BaGaAlSe4 (P4/nbm)
functional: rVV10
volume: 29.5 Å³ per atom

BiSeI (C2/m, monoclinic)
functional: rVV10
hole mass (harmonic mean over directions): 0.649 m_e
shear modulus (Hill average): 8.32 GPa
Young's modulus (Hill average): 22.25 GPa
Poisson's ratio (Hill average): 0.337

ordered Hg₀.₂₅Cd₀.₇₅Te (I-42m, tetragonal)
functional: DFT-PBEsol
remark: doubtful
lattice thermal conductivity across the c axis at 300 K: 2.096 W/(m K)

Ti₃Ta₂NbW₃Al₃ (Imm2, orthorhombic)
functional: SevenNet-0 (machine-learned potential)
shear modulus (Hill average): 17.38 GPa
Young's modulus (Hill average): 50.31 GPa
highest zone-centre vibration of the computed cell: 263.4 cm⁻¹
energy of mixing from TiNbWAl and TiTaWAl in the F-43m structure: -1.926 meV/atom
Poisson's ratio (Hill average): 0.447
longitudinal speed of sound in a polycrystal: 4.191 km/s

Pt₃Cd (Pm-3m, cubic), (001)-plane biaxial strain: +0.8%
functional: DFT (LDA)
lowest optical phonon at the zone centre (negative if imaginary): 115.3 cm⁻¹

BaPdZn2 (R-3m), +1.2% biaxial strain in the (0001) plane
functional: DFT-PBEsol
density of states within about 0.2 eV of the Fermi level: 0.592 states/eV per atom
mean Fermi velocity: 4.993 10⁵ m/s
energy relative to the unstrained cell: 3.034 meV/atom
mean in-plane stress, positive in tension: 1.762 GPa

Ni₂Ga₂Sn (P-3m1, trigonal), (0001)-plane biaxial strain: -3%
functional: DFT-PBEsol
remark: without LO-TO splitting
highest zone-center phonon frequency: 251 cm⁻¹

SrV₂O₆ (C2/m, monoclinic)
functional: DFT-r2SCAN
remark: doubtful
mean electron effective mass: 7.87 electron masses

ZrSH2 (R3m)
functional: AM05
formation energy: -0.91 eV per atom

cubic Laves phase TiCo₂
functional: DFT-PBEsol
density of states within about 0.4 eV of the Fermi level: 1.395 states/eV per atom

Li3UO4 (I4/mmm), +2% uniaxial strain along [100]
functional: HISS
net magnetic moment: 0.12 μB per atom

ScCu₄ZnAl₂ (P4/mmm, tetragonal)
functional: DFT-HSE06
computed band gap: 0.00 eV